Formula, Space group, System, Theory, Result
NiTiP, "P-6m2, #187", -, PET-OMat-S (machine-learned potential), G_VRH 81.28 GPa; Hill Young's modulus EH 210.4 GPa; elastic stiffness coefficient c11 323.0 GPa; elastic stiffness coefficient c12 176.1 GPa; elastic stiffness coefficient c13 102.2 GPa; elastic stiffness coefficient c33 202.2 GPa
Sb4AlNAs4, "I-4, #82", under uniaxial strain of -0.5% in the [110] direction, r2SCAN, cell volume per atom 24.9 Å3/atom
CaLaNi2Si4, Amm2, +2% biaxial strain in the (100) plane, TM, electronic DOS in a window of about ±0.2 eV centered on the Fermi energy 0.434 states/eV per atom
NiRhSi4, "R-3m, #166", -, PBEsol, ΔEf -0.52 eV/atom